Simulation summary

compound & case & method & average volume per cation in the transition-state structure [Å³] & computed energy band gap (at the transition state) [eV] \\
\hline
polar Pca2₁ phase of Hf0.5Zr0.5O2 with 6.25 cat.% Ce & biaxially strained (+2%) (001) film, single Hf15Zr15Ce2O64 SQS, coherent polarization reversal, O-crossing path through Pbcm (cation planes traversed) & r²SCAN+rVV10 & 33.74 & 2.01 \\